Calculated properties

Within DFT (r2SCAN), Ti₅KSe₈ in C2/m is found to have an average QTAIM atomic volume of K of 21.9 Å^3, an average QTAIM atomic volume of Ti of 10.3 Å^3 and an average QTAIM atomic volume of Se of 29.2 Å^3.
ZnRuCo₂N in P4/mmm was studied in DFT (r2SCAN), where its average QTAIM atomic volume of Co equals 10.7 Å^3, its average QTAIM atomic volume of Ru equals 14.9 Å^3, its average QTAIM atomic volume of Zn equals 11.8 Å^3 and its average QTAIM atomic volume of N equals 7.5 Å^3.
Rb2NiPt2Se4 in Fmmm was studied in r2SCAN+rVV10, where its average QTAIM atomic volume of Rb equals 27.9 Å^3, its average QTAIM atomic volume of Ni equals 14.2 Å^3, its average QTAIM atomic volume of Pt equals 23.2 Å^3 and its average QTAIM atomic volume of Se equals 29.6 Å^3.
Sm-type Tb was studied in DFT (r2SCAN), where its average QTAIM atomic volume of Tb equals 32.5 Å^3.